MoTiCSi [#160], at 3 gigapascals by DFT-LDA => average DOS within approximately ±0.2 eV of the Fermi level 0.776 states/eV per atom, Fermi velocity averaged over the Fermi surface 3.419 10⁵ m/s
C₆Cl₂N₂S₄ [#14], +1.2% biaxial strain parallel to (001) by HSE06+D3 => calculated smallest direct gap 1.588 eV, hole effective mass (harmonic mean over directions) 4.181 mₑ
PbBF5 [Pmn21] by SevenNet-0 (machine-learned potential) => formation enthalpy -2.65 eV per atom
Cd7HgS7Se [R3m], +2% uniaxial strain along [0001] by GGA-PBEsol => V/N 25.5 A^3/atom
anorpiment (As₂S₃), at 0.5 gigapascals by HSE06+D3(BJ) => calculated Eg 2.59 eV [experiment: As2S3 (phase not stated) at ambient pressure: band gap 2.44 eV]
RhCo₃Ni₂ [#38], +2.4% biaxial strain parallel to (001) by GGA-PBEsol => average DOS within approximately ±0.2 eV of the Fermi level 0.912 states/eV per atom, degree of spin polarisation around EF -58.41 %, maximum atom-resolved spin moment 1.814 Bohr magnetons, average in-plane normal stress (+ tensile, − compressive) 9.040 GPa
Pb₂HgZnS₄ [#160] by HSE => calculated smallest direct gap 1.983 eV
Si₃GeC₆ [#8], -1.2% [100] uniaxial strain by mBJ => calculated smallest direct gap 1.971 eV